BuOH adsorbed on Co(0001), with a full layer of H in fcc hollows, coverage 1.19 per nm², intact / r2SCAN+rVV10 / shortest nonbonded distance from adsorbate H to surface Co: 2.93 Å